{"formula": "CuMnYGe2", "sg": "I-4m2", "xc": "r2SCAN", "volume magnetization μ0M [T]": 0.49, "spin polarization ratio at the Fermi level [%]": -37}